Formula; Case; Functional; Remark; Result
gaseous NbEtCl4; name: tetrachloro(ethyl)niobium; ωB97M-V//ωB97X-D3(BJ); -; "energy change of the cation on relaxation from the neutral geometry -1.38 eV; energy of the relaxed anion relative to the anion at the neutral geometry -0.39 eV"
gaseous RhCl(CO); name: carbonylchlororhodium; B2GP-PLYP-D3(BJ)//ωB97X-D3(BJ); not checked against measurements; first VDE of the corresponding monoanion 3.20 eV
methyl-terminated OSG (SiCOH) with Me/Si ≈ 0.33 (Si30C10O55H30 cell); reaction Si-CH3 + HF → Si-F + CH4 of one molecule with one Si-CH3 bond, scission of one 1.83 Å bond chosen for its low-lying transition state, with 3 O and 1 C around the attacked silicon and 3 H and 1 Si around the leaving carbon, whose other bonds lie 109°, 111° and 113° from it; PBE0-D3(BJ) on r2SCAN+rVV10 geometries; the glass is a bond-switching model; "calculated electronic gap of the cell at k = 0 before the gas molecule enters 8.08 eV; calculated Eg(Γ) of the cell in the reactant complex 8.06 eV; calculated gamma-point energy gap of the simulation cell at the TS geometry 8.10 eV; calculated zone-centre energy gap of the cell at the product geometry 8.02 eV"
H-covered Si(001)-2×1; "band of the bend of GeH bonded to two Si (mixed with the bend of H bonded to Ge and Si; the higher in wavenumber of 2 such; one mode per cell) at the reacting site after the step H* + H* → H2(g) (with both atoms from the first of two neighbouring top atoms that aren't dimerised (SiH-H and GeH-H); each site atom also has an outer H), 2.4 nm² cell"; rev-vdW-DF2; the product may have lower forms; harmonic vibrational frequency 544 cm^-1
InGaZnO4 quenched into the amorphous state at 3 K ps⁻¹; "Ga atom (bonded to 4 O; 3.18 Å from the defect) at an O vacancy holding one H (charge -1; as H on metal; the missing O was bonded to 2 Ga and 2 Zn; nearest metals Zn at 1.3 Å, Zn at 1.6 Å, Ga at 2.3 Å, In at 2.8 Å and Ga at 3.2 Å)"; DFT-r2SCAN; "not checked against measurements; a learned potential made the glass; it may ionize in a larger cell; metals trap two of the electrons, and in HSE06 such forms are almost never as stable as charge +1; without the cell's charged background, about 0.2 eV higher per unit of positive charge; with the core hole its sign may differ"; "initial-state ΔBE(Ga 1s) vs. the Ga mean in the defect-free film -0.23 eV; initial-state gallium 1s core-electron binding energy minus that of the same atom without the defect -0.27 eV"
single In atom inserted into an amorphous SiN:H network with 20 at.% H; charge state q = +1, electron chemical potential at midgap, average over the cells' most stable sites; PBEsol on r2SCAN geometries; "not checked against measurements; the glass is a bond-switching model; the guest binds to a flaw of the glass in some cells"; "heat of solution relative to bulk In 1.27 eV; solution energy relative to an isolated In atom -1.46 eV"
pair of (001) TiN electrodes separated by amorphous HfO2 and amorphous SiO2 (stack enriched in O by 1.7 atoms/nm²); "O atom (bonded to 1 Ti at 2.06 Å, 2 Hf at 2.14 to 2.21 Å and 1 La at 2.48 Å; bonded to the added La; 2.1 Å into the amorphous HfO2 from the electrode's outer plane) at La on Hf's site (2.9 Å into the amorphous HfO2 from the electrode's outer plane) in a stack"; r2SCAN ΔSCF; "atoms' shifts narrowly missed their lab check; one small model of the interface; includes a wider rearrangement of the stack; the shift's zero is unsure by a few tenths of an eV"; O 1s CLS vs. the mean BE 3–5.5 Å from the metal in defect-free a-HfO2 -0.65 eV
second intermediate in the aqueous cleavage of the Si-Si bond of Si(OH)3-SiH3 (a cluster model of silicon) by water (helped by F⁻); "3 further explicit waters, etchant at 1 mol/L, associative path; at this point: with the bond broken and a new group on the center"; B3LYP-D4/C-PCM; -; r(Si–Si_leaving) 4.587 Å
HCl/InP(110) (2.0 molecules nm⁻² adsorbed on the clean surface); 1.47 nm² surface cell; r2SCAN+rVV10; -; number of back bonds broken in the simulation cell 0.0
α-aluminum oxide; Al-site Ga, charge -1, spin 1/2, about C3 symmetry, nucleus: O with 4 Al at 1.82 to 2.03 Å, 4.2 Å from the atom with the most spin, mean of 3 alike; DFT-HSE06; this charge is never the stable one; "isotropic ¹⁷O hyperfine constant A_iso -9.89 MHz; b(¹⁷O) in A∥ = a + 2b -0.65 MHz; integrated spin magnetization in the atom's Voronoi volume 0.005 electrons; site-projected net spin of s character (PAW sphere) 0.001 electrons; atomic p spin population ρp (PAW sphere) 0.002 electrons"
bare (110) face of RuAl; "C atom (in CH3; bonded to 3 H, and to 2 Ru of the surface) of reacted AlMe2(OiPr) (split into C4H10AlO (on Al and Ru) and CH3 (on Ru)), areal coverage of 1.00 per square nanometer"; r2SCAN+rVV10; other products may be lower; "minimum C–H bond length 1.09 Å; maximum bond distance r_max(C–H) 1.17 Å; distance from C to the nearest surface Ru atom 2.19 Å; maximum C–Ru bond distance to the substrate 2.40 Å; vertical offset Δz from the highest non-H atom of the pre-adsorption surface 1.9 Å"
the reaction AlH(CH3)2Cl* + CoCl* → Al(CH3)2Cl* + CoHCl* on Al/Co-terminated CoAl(110); -; rev-vdW-DF2; "this method missed its lab check; the program warned about an electronic state; the path may rise further; only an estimate, as no saddle converged"; ΔE‡ from the separately adsorbed reactants 0.71 eV